cubic Y2O3 (Ia-3), C migration by the vacancy mechanism, path: the lowest for long-range travel, on O's site, paired with a vacancy of O, charge -2
functional: DFT-HSE06
remark: a rival form or path lies close; not checked against measurements
ΔV_m (> 0 if the migration barrier rises under compression): 5.4 Å^3
minimum ∂E_m/∂ε_biax over orientations, (001) plane, tensile strain positive: -136 meV/%
maximum ∂E_m/∂ε_biax over orientations, (001) plane, tensile strain positive: 28 meV/%
(∂E_m/∂ε)_min over orientations, uniaxial stress along [110], tension positive: -103 meV/%
max. dE_m/dε over orientations (uniaxial stress ∥ [110], tensile ε > 0): 56 meV/%

bromellite (beryllium oxide), F_{i} migration, path: the lowest for long-range travel, charge +1
functional: DFT-r2SCAN
remark: a rival form or path lies close; not checked against measurements
ΔV_m (> 0 if the migration barrier rises under compression): -0.4 Å^3
biaxial strain sensitivity of the activation energy for migration, (001) plane, tension positive: 81 meV/%
(∂E_m/∂ε)_min over orientations, uniaxial stress along [100], tension positive: -8 meV/%
max. dE_m/dε over orientations (uniaxial stress ∥ [100], tensile ε > 0): 108 meV/%

θ-alumina, Ta_{i} migration, path: the lowest for long-range travel along one line, charge +2
functional: DD-r2SCAN
remark: a rival form or path lies close; not checked against measurements
ΔV_m (> 0 if the migration barrier rises under compression): 0.2 Å^3

rhombohedral lanthanum aluminate, P_{i} migration, path: the lowest for long-range travel, charge -1
functional: DD-r2SCAN
remark: rough, as the host's stress is far from linear; depends on the cell's size; a rival form or path lies close; not checked against measurements
ΔV_m (> 0 if the migration barrier rises under compression): 6.1 Å^3
biaxial strain sensitivity of the activation energy for migration, (001) plane, tension positive: -121 meV/%
(∂E_m/∂ε)_min over orientations, uniaxial stress along [100], tension positive: -70 meV/%
max. dE_m/dε over orientations (uniaxial stress ∥ [100], tensile ε > 0): -6 meV/%